monoclinic hafnium(IV) oxide, Zr(Hf)–Nb(Hf) complex, charge +1 by r2SCAN (remark: such values missed their lab check) => initial-state O 1s BE shift vs. pristine bulk (one atom, 1.2 Å from defect center) 0.96 eV, initial-state O 1s BE shift vs. pristine bulk (one atom, 1.4 Å from defect center) 0.47 eV, initial-state O 1s BE shift vs. pristine bulk (one atom, 2.5 Å from defect center) 0.22 eV, initial-state O 1s BE shift vs. pristine bulk (one atom, 2.6 Å from defect center) 0.53 eV, initial-state O 1s ΔBE referenced to the defect-free host (1 atom, distance to defect center 2.8 Å, algebraic minimum over 2 nonequivalent sites at that distance) 0.19 eV, O 1s BE shift vs. defect-free bulk in the initial-state approximation (single atom 2.8 Å from the defect centre, higher-valued of 2 environments at this distance) 0.53 eV
cubic yttrium sesquioxide, Si(Y)–Ge(Y) complex, charge +2, on the Y site with 6 O at 2.25 to 2.33 Å by r2SCAN (remark: such values missed their lab check) => initial-state O 1s BE shift vs. pristine bulk (one atom, 3.5 Å from defect center) 1.09 eV, initial-state O 1s BE shift vs. pristine bulk (one atom, 3.6 Å from defect center) 1.35 eV, initial-state O 1s BE shift vs. pristine bulk (one atom, 4.6 Å from defect center) -0.20 eV
m-zirconium(IV) oxide, Ga(Zr)–Al(Zr) complex, charge -2 by r2SCAN (remark: such values missed their lab check) => initial-state O 1s BE shift vs. pristine bulk (one atom, 4.4 Å from defect center) -0.77 eV